Calculated properties

[r2SCAN meta-GGA] Y2Mg3Zn2 (C2/m) (remark: metallic, and in good metals electrons carry most of the heat): bulk/shear modulus ratio = 2.85, longitudinal sound velocity = 4.31 km s⁻¹, S-wave velocity V_S = 2.11 km s⁻¹, average speed of sound = 2.36 km s⁻¹, θ_D = 247 K, lower limit of lattice thermal conductivity = 0.58 W/(m·K)
[r2SCAN meta-GGA] AuSn (Fm-3m) (remark: metallic, and in good metals electrons carry most of the heat): bulk/shear modulus ratio = 7.04, longitudinal sound velocity = 2.94 km s⁻¹, S-wave velocity V_S = 1.01 km s⁻¹, average speed of sound = 1.15 km s⁻¹, θ_D = 121 K, lower limit of lattice thermal conductivity = 0.34 W/(m·K)
[r2SCAN meta-GGA] O3-NaRhO2 (R-3m): bulk/shear modulus ratio = 1.78, longitudinal sound velocity = 6.22 km s⁻¹, S-wave velocity V_S = 3.53 km s⁻¹, average speed of sound = 3.92 km s⁻¹, θ_D = 529 K, lower limit of lattice thermal conductivity = 1.5 W/(m·K)
[r2SCAN meta-GGA] LaAuO (R-3m): bulk/shear modulus ratio = 2.70, longitudinal sound velocity = 3.74 km s⁻¹, S-wave velocity V_S = 1.87 km s⁻¹, average speed of sound = 2.09 km s⁻¹, θ_D = 225 K, lower limit of lattice thermal conductivity = 0.54 W/(m·K)